Relaxed structures from a DFT study of the aqueous cleavage of the Si-H bond of SiH2(GeH3)-H (a cluster model of SiGe) by water (helped by H3PO4); 3 further explicit waters

They can include metastable forms and fragments. Learned potentials proposed many of the starting structures.

The reactants' complex (1 Ge, 17 H, 8 O, 1 P and 1 Si atoms, singlet), relaxed in B3LYP-D4 in a continuum of water:
28
pbc="F F F"
Ge -2.182 0.396 -1.769
Si -2.052 2.031 -0.032
H -0.682 2.588 0.079
O 2.293 2.575 0.046
O 2.646 0.336 1.272
P 1.608 -0.781 0.922
O 1.602 -0.992 -0.643
O 0.222 -0.167 1.33
O 1.941 -2.066 1.587
O -1.747 -1.826 1.399
O 1.497 1.17 -2.196
O -0.067 -3.898 1.899
H -3.654 0.027 -2.049
H -1.416 -0.894 -1.426
H -1.582 0.97 -3.072
H -2.456 1.458 1.277
H -2.981 3.147 -0.356
H 1.965 2.229 -0.816
H 1.545 3.066 0.422
H 2.504 1.248 0.826
H 1.508 -0.179 -1.22
H -0.577 -0.808 1.322
H -1.252 -2.668 1.581
H -2.125 -1.933 0.512
H 2.157 1.121 -2.906
H 0.653 1.35 -2.643
H 0.714 -3.296 1.834
H -0.081 -4.202 2.819

The products' complex (1 Ge, 17 H, 8 O, 1 P and 1 Si atoms, singlet), relaxed in B3LYP-D4 in a continuum of water:
28
pbc="F F F"
Ge 0.812 -2.472 -1.033
Si 0.639 -1.904 1.289
H 4.037 -2.63 0.847
O -3.688 2.275 -0.135
O 1.128 2.607 -0.747
P -0.218 2.116 -0.362
O -0.372 1.707 1.154
O -0.584 0.839 -1.211
O -1.316 3.21 -0.571
O 1.183 -0.354 1.589
O -2.785 -0.36 -0.372
O 3.05 0.808 0.118
H 1.841 -1.568 -1.74
H -0.542 -2.317 -1.754
H 1.27 -3.937 -1.196
H 1.399 -2.875 2.119
H -0.777 -1.916 1.736
H -4.323 2.488 -0.837
H -3.526 1.307 -0.212
H 2.466 1.525 -0.228
H 0.194 0.912 1.412
H -2.276 2.894 -0.411
H 1.971 0.001 1.079
H -1.405 0.342 -0.914
H -3.192 -0.98 -0.998
H -2.648 -0.87 0.443
H 3.929 -2.108 0.303
H 3.736 1.26 0.632
